Calculated properties

We ran HSE06 on r2SCAN geometries on an O atom (bonded to 1 In, 1 Ga and 2 Zn; 3.26 Å from the defect) at an O vacancy holding one H (charge -1; as H on metal; the missing O was bonded to 1 In, 2 Ga and 1 Zn; nearest metals Ga at 1.9 Å, Ga at 2.2 Å, In at 2.3 Å, Ga at 2.9 Å and Zn at 3.0 Å) in a-InGaZnO4 at a low density of 4.75 g/cm³ (remark: such values missed their lab check; a learned potential made the glass; metals trap two of the electrons, and in HSE06 such forms are almost never as stable as charge +1; the sign means little, as η is near 1) and found that its C_Q(¹⁷O) is -1.95 MHz.
When an O atom (bonded to 2 In, 1 Ga and 1 Zn; 2.75 Å from the defect) at interstitial H (charge -1; as H on metal; nearest metals In at 1.9 Å, In at 2.0 Å, In at 2.2 Å, Zn at 2.9 Å and In at 3.5 Å) in non-crystalline In–Ga–Zn oxide with [In]:[Ga]:[Zn] = 5:1:6 is calculated with HSE06 on r2SCAN geometries (remark: such values missed their lab check; a learned potential made the glass; usually not the lowest form at this charge; includes a lasting rearrangement of the glass), the C_Q(¹⁷O) is 1.99 MHz.
We ran r2SCAN with semicore states on an O atom (bonded to 2 In and 1 Ga at 1.86 to 2.08 Å) in non-crystalline In–Ga–Zn oxide with [In]:[Ga]:[Zn] = 2:1:2 (defect-free quenched configuration #2) (remark: such values missed their lab check; a learned potential made the glass) and found that its C_Q(¹⁷O) is 5.98 MHz.
When an O atom (bonded to 1 In and 2 Ga; 2.93 Å from the defect) at interstitial H (charge -1; as a hydroxyl; nearest metals Ga at 2.4 Å, Ga at 2.4 Å, Ga at 2.5 Å, In at 2.7 Å and In at 2.9 Å) in amorphous In-Ga-Zn oxide (In:Ga:Zn = 1:4:1) is calculated with LAK on r2SCAN geometries (remark: such values missed their lab check; a learned potential made the glass; metals trap two of the electrons, and in HSE06 such forms are almost never as stable as charge +1; includes a lasting rearrangement of the glass), the C_Q(¹⁷O) is 4.55 MHz.